Calculated properties

Within optB88-vdW//rev-vdW-DF2, the reaction Me-amd* → CH3CNCH3* + CH3N* on Si-terminated MnP-type RhSi(011) (axes b < a < c) (Me-amd: N,N'-dimethylacetamidinate) (remark: the same calculation in rev-vdW-DF2 missed its lab check) is found to have an activation barrier from the adsorbed reactant of 1.13 eV. SiFI2* ⟶ SiI2* + F* at the Ni-terminated (100) facet of δ-phase Ni2Si (lattice constants b < a < c) was studied in r2SCAN+rVV10//rev-vdW-DF2 (remark: the same calculation in rev-vdW-DF2 missed its lab check), where its activation barrier from the adsorbed reactant equals 1.78 eV. Within RPBE//rev-vdW-DF2, CCHCHC(CC)CC* → CCHCHCCC* + C2* on Ru(10-11) (remark: the barrier may be far too high, as the path may not begin at the reactant's lowest pose) is found to have an activation barrier from the adsorbed reactant of 1.08 eV. the reaction Al(CH3)3F* → Al(CH3)2F* + CH3* on Rh(111) was studied in RPBE//rev-vdW-DF2 (remark: a bond is so stretched that an adsorbate may be little more than its pieces; a pose with a barely broken bond is lower; the path may not begin at the reactant's pose; DFT didn't follow the whole path), where its activation barrier from the adsorbed reactant equals 0.41 eV. the reaction C2* → 2 C* on Al-terminated Al3Ti(110) was studied in optB88-vdW//rev-vdW-DF2 (remark: the same calculation in rev-vdW-DF2 missed its lab check; the saddle has no imaginary mode on a rigid slab), where its activation barrier from the adsorbed reactant equals 1.25 eV. Within rev-vdW-DF2, the reaction cyclo[CH2CH2CH2CH2CH2CH2]* → cyclo[CH2CH2CH2CH2CH2CH]* + H* on Al-terminated RuAl(100) (remark: this method missed its lab check) is found to have an activation barrier from the adsorbed reactant of 1.40 eV and an energy of the transition state relative to the gas-phase reactant of 0.97 eV. Within optB88-vdW//rev-vdW-DF2, CNH2* dissociation into NH2* and C* on the Al-terminated Al3Ta(110) surface (remark: the same calculation in rev-vdW-DF2 missed its lab check) is found to have an activation barrier from the adsorbed reactant of 0.71 eV. CHCHCC* → C2H2* + C2* on Mo(321) was studied in r2SCAN+rVV10//rev-vdW-DF2 (remark: the same calculation in rev-vdW-DF2 missed its lab check), where its activation barrier from the adsorbed reactant equals 0.75 eV. CH3CH2C(ads) → CH3CHC(ads) + H(ads) on TiN(100) with mixed N/Ti termination was studied in rev-vdW-DF2 (remark: this method missed its lab check), where its activation barrier from the adsorbed reactant equals 0.95 eV. Within rev-vdW-DF2, the reaction CH3CH(CH2)NC(CH3)NCH(CH3)CH3* → CH3CH(CH)NC(CH3)NCH(CH3)CH3* + H* on Al/Co-terminated CoAl(110) (remark: this method missed its lab check; the program warned about an electronic state) is found to have an activation barrier from the adsorbed reactant of 0.38 eV. the reaction H2* → 2 H* on Si-terminated tetragonal MoSi2(112) precovered with 12.1 Si per nm² (1.24 nm² cell) was studied in rev-vdW-DF2 (remark: this method missed its lab check on clean surfaces' barriers; the surface itself rearranges; the layer rearranges into a lower form than its reference), where its activation barrier from the adsorbed reactant equals 0.71 eV, its reverse activation barrier from the separately adsorbed products equals 1.80 eV and its energy of the transition state relative to the gas-phase reactant equals 0.63 eV. Within RPBE//rev-vdW-DF2, the reaction SiBr3Cl* → SiBr2Cl* + Br* on Si-terminated ZrSi2(021) (axes c < a < b) (remark: the reactant is unbound in this method, so this means little) is found to have an activation barrier from the adsorbed reactant of 0.35 eV.